gaseous CH2ClI, name: chloroiodomethane / ωB97X-D3(BJ) / H-C-I angle: 107 degrees
gaseous CH2FI⁺, doublet, cation of: fluoroiodomethane / ωB97X-D3(BJ) / H-C-I angle: 103 degrees